DFT results

Within HISS, the SrYCuS3 (010) surface (space group P2_1/m, No. 11) (5.8 Å film) is found to have an electron affinity of 3.0 eV.